Compound  Space group  System  Theory  Remark  Bulk modulus B_0 [GPa]
In4HgSe3  P2/c  -  PET-MAD-S 1.6 (machine-learned potential)  -  41
Heusler AlNi2V  -  -  DFT (LDA)  -  218
BaMgPF  P4/nmm  -  r²SCAN+rVV10  -  54
TiTa2Ge3C6  P3m1, No. 156  -  PET-MAD-S 1.6 (machine-learned potential)  -  179
Bi2ScSb  Cmc21, No. 36  -  DFT-HSE06  -  54
Sc4P3Bi  Pm-3m  -  MACE-MPA-0 (machine-learned potential)  -  84
ordered In0.8Ga0.2As  R-3m, No. 166  -  MACE-MPA-0 (machine-learned potential)  -  65
ordered Al0.5In0.5S  R3m, No. 160  -  PET-OMAD-S (machine-learned potential)  -  61
CrTa4ZrB6  P2/m  -  DFT-PBEsol  -  244
CoNi2InSb  P3m1  -  DFT-PBEsol  -  147
OsRbCsO4  I-4, No. 82  -  MACE-MPA-0 (machine-learned potential)  -  18
CsBe4As3  P4/mmm  -  MACE-MPA-0 (machine-learned potential)  -  41
HfAg3NaTe4  P-43m, No. 215  -  DFT-PBEsol  -  32
SnCo4Fe8Ge3  P-43m, No. 215  -  SevenNet-l3i5 (machine-learned potential)  -  130
Cu3V  P63/mmc, No. 194  -  MACE-MPA-0 (machine-learned potential)  not the ground state  131
Li2YScSe4  P2/m  -  DFT-PBEsol  -  49
Co3Cr  Pmmn, No. 59  -  MACE-MPA-0 (machine-learned potential)  -  222
Co7Rh  Fm-3m, No. 225  -  PET-OMat-S (machine-learned potential)  -  164
Al5NiPdBa  Imm2, No. 44  -  PET-OMat-S (machine-learned potential)  -  66
SnPb4Se2Te3  R3m, No. 160  -  MACE-MPA-0 (machine-learned potential)  -  40
Zr2TiMo2N5  R3m, No. 160  -  MACE-MPA-0 (machine-learned potential)  -  226
YZn2SrTe4  P2/m, No. 10  -  DFT-r2SCAN  -  38
Y2Si2Se7  C2/m, No. 12  -  DFT-r2SCAN  -  47
Ti4ZrFe5  P4/mmm  at 6 GPa  DFT-PBEsol  -  225